Simulation summary

Crystal & Space group & Functional & Mass density [g/cm3] & Formation energy ΔE$_{cp}$ relative to the most competing phases [meV atom⁻¹] & E$_{coh}$ [eV atom⁻¹] & Density of states at the Fermi energy [per eV per atom] \\
\hline
AuSb & #194 & r2SCAN+rVV10 & 11.33 & 69 & 3.28 & 0.41 \\